Computed values

transition-state theory on rev-vdW-DF2//r2SCAN+rVV10 run on a-Si3N4 slab terminated by NH2 (4.3 nm⁻²) and NH (4.3 nm⁻²), reaction [C5H7O2]* + Hf(NMe2)4 → NMe2* + [C5H7O2]Hf(NMe2)3 (Hf(NMe2)4 = tetrakis(dimethylamido)hafnium) at a full inhibitor layer of acetylacetone (enol) (bound by Hacac + NH2* → C5H7O2* + NH3; 3.4 per nm²), less one molecule per cell,, 1.16 nm² cell, gas at 10 Pa (remark: not checked against measurements; from a constrained structure, not a true saddle; its edge-sharing tetrahedra may be unusually reactive; one patch of a glass that a learned potential made; the slab has a lower form; with estimated vibrations) finished: log10 of the rate constant of the reaction from the adsorbed state in s⁻¹ (250 °C) = -26.8
transition-state theory on rev-vdW-DF2//r2SCAN+rVV10 run on amorphous SiO2 with 4.1 OH per nm², reaction [C11H19O2]* + Ru(tmm)(CO)3 → [C11H19O2]Ru(tmm)(CO)2* + CO (Ru(tmm)(CO)3 = tricarbonyl(trimethylenemethane)ruthenium) at a full inhibitor layer of 2,2,6,6-tetramethyl-3,5-heptanedione (enol) (bound by Hthd + OH* → C11H19O2* + H2O; 1.4 per nm²), 1.45 nm² cell, gas at 10 Pa (remark: not checked against measurements; an unconfirmed saddle; one patch of a glass that a learned potential made; the reference layer relaxed to a lower form; the slab has a lower form; with estimated vibrations) finished: log10 of the rate constant of the reaction from the adsorbed state in s⁻¹ (250 °C) = -11.3
transition-state theory on rev-vdW-DF2//r2SCAN+rVV10 run on bare Ru(0001) surface, reaction [C5H14NSi]* + Ru(acac)2(CO)2 → acac* + [C5H14NSi]Ru(acac)(CO)2* (Ru(acac)2(CO)2 = bis(acetylacetonato)dicarbonylruthenium) at a full inhibitor layer of (dimethylamino)trimethylsilane (bound by SiMe3(NMe2) → SiC5H14N* + ½ H2; 1.9 per nm²), 1.57 nm² cell, gas at 10 Pa (remark: not checked against measurements; from a constrained structure, not a true saddle; with estimated vibrations) finished: log10 of the rate constant of the reaction from the adsorbed state in s⁻¹ (250 °C) = -30.5
transition-state theory on HSE06-D3(BJ)//r2SCAN+rVV10 run on amorphous Al2O3 with 7.2 OH per nm², reaction Mo(PhEt)2 → Mo(PhEt)* + PhEt (Mo(PhEt)2 = bis(ethylbenzene)molybdenum), 2.22 nm² cell, gas at 10 Pa (remark: r2SCAN+rVV10 missed its lab check on sticking probabilities; a lower path may exist; one patch of a glass that a learned potential made; other bonds change too; the saddle may be that of another motion; the slab has a lower form; with estimated vibrations) finished: log10 of the rate constant of the reaction from the adsorbed state in s⁻¹ (250 °C) = -8.3